First-principles data

With DD-RSH-CAM, we obtain for Be-site Li (LiBe) in cubic BeCd$_3$S$_4$ in P$\bar{4}$3m, No. 215 an E(+/−) - E$_{VBM}$ of 0.73 eV and an E$_{CBM}$ - E(+/−) of 2.56 eV.

With r2SCAN+rVV10 with HSE06 band edges, we obtain for a vacancy on the H sublattice (VH) in triclinic C$_6$H$_3$N$_2$SBr in P$\bar{1}$, No. 2 (Wyckoff position 2i (0.16, 0.39, 0.13)) (remark: further charges may be stable) an E(0/−) - E$_{VBM}$ of 3.01 eV and an E$_{CBM}$ - E(0/−) of 0.23 eV.